Simulation summary

## amorphous SiO2 with 4.1 OH per nm², TiI4 adsorbed, 1.45 nm² cell
transition-state theory on HSE06-D3(BJ)//r2SCAN+rVV10 results
remark: not checked against measurements; one patch of a glass that a learned potential made; the slab has a lower form
Arrhenius activation energy for molecular desorption (250 °C): 0.99 eV
base-10 logarithm of the rate constant for desorption of the intact molecule in s⁻¹ at 150 °C: 6.5
base-10 logarithm of the rate constant for desorption of the intact molecule in s⁻¹ at 250 °C: 8.8
base-10 logarithm of the rate constant for desorption of the intact molecule in s⁻¹ at 350 °C: 10.3
base-10 logarithm of the rate constant for desorption of the intact molecule in s⁻¹ at 450 °C: 11.4

## amorphous Al₂O₃ with 7.2 OH/nm², MoF6 adsorbed on a full inhibitor layer of butylphosphonic acid (bound by BuPO3H2 + OH* → PC4H10O3* + H2O; 5.4 per nm²), less one molecule per cell,, 1.11 nm² surface unit cell
transition-state theory on r2SCAN+rVV10 results
remark: not checked against measurements; one patch of a glass that a learned potential made; the reference layer relaxed to a lower form; the slab has a lower form; with estimated vibrations
Arrhenius activation energy for molecular desorption (400 °C): 0.83 eV
log10 of the pre-exponential factor for molecular desorption in s⁻¹ at 400 °C: 15.3
base-10 logarithm of the rate constant for desorption of the intact molecule in s⁻¹ at 250 °C: 7.3
base-10 logarithm of the rate constant for desorption of the intact molecule in s⁻¹ at 400 °C: 9.1
base-10 logarithm of the rate constant for desorption of the intact molecule in s⁻¹ at 550 °C: 10.2

## a-Si₃N₄ with 4.3 NH₂/nm² and 4.3 NH/nm², MoCl5 adsorbed on a full inhibitor layer of butanoic acid (bound by nPrCOOH + NH2* → C4H7O2* + NH3; 4.3 per nm²), 1.16 nm² surface unit cell
transition-state theory on HSE06-D3(BJ)//r2SCAN+rVV10 results
remark: not checked against measurements; its electronic state is in doubt; one patch of a glass that a learned potential made; the slab has a lower form; with estimated vibrations
Arrhenius activation energy for molecular desorption (400 °C): 0.48 eV
base-10 logarithm of the rate constant for desorption of the intact molecule in s⁻¹ at 250 °C: 11.9
base-10 logarithm of the rate constant for desorption of the intact molecule in s⁻¹ at 400 °C: 13.0

## W(110) (clean surface), tetrakis(dimethylamido)hafnium adsorbed, 1.13 nm² surface unit cell
transition-state theory on r2SCAN+rVV10 results
Arrhenius activation energy for molecular desorption (250 °C): 3.99 eV
log10 of the pre-exponential factor for molecular desorption in s⁻¹ at 250 °C: 23.8
base-10 logarithm of the rate constant for desorption of the intact molecule in s⁻¹ at 150 °C: -23.7
base-10 logarithm of the rate constant for desorption of the intact molecule in s⁻¹ at 250 °C: -14.6
base-10 logarithm of the rate constant for desorption of the intact molecule in s⁻¹ at 350 °C: -8.5
base-10 logarithm of the rate constant for desorption of the intact molecule in s⁻¹ at 450 °C: -4.1

## Ru(0001) (clean surface), (tert-butylimido)tris(dimethylamido)tantalum adsorbed on a full inhibitor layer of aniline (bound by aniline → C6H6N* + ½ H2; 1.9 per nm²), 1.57 nm² surface unit cell
transition-state theory on optB88-vdW//r2SCAN+rVV10 results
remark: not checked against measurements; with estimated vibrations
Arrhenius activation energy for molecular desorption (250 °C): 1.15 eV
base-10 logarithm of the rate constant for desorption of the intact molecule in s⁻¹ at 150 °C: 6.0
base-10 logarithm of the rate constant for desorption of the intact molecule in s⁻¹ at 250 °C: 8.7
base-10 logarithm of the rate constant for desorption of the intact molecule in s⁻¹ at 350 °C: 10.4